| Compound | Symmetry | Theory | Shear modulus [GPa] | Young's modulus [GPa] |
|---|---|---|---|---|
| Zr2ZnAl3 | P63/mmc | r2SCAN+rVV10 | 94 | 224 |
| Al₂Sr₃Ge₂ | Immm | r2SCAN meta-GGA | 33 | 79 |
| Ba₂S | P4/nmm | r2SCAN meta-GGA | 14 | 34 |
| Pb₄Au | Ccce | r2SCAN meta-GGA | 8 | 22 |